* Zr$_4$Mo$_3$Mn$_5$ (P$\bar{6}$m2, hexagonal): DFT (r2SCAN) volume 17 Å³ per atom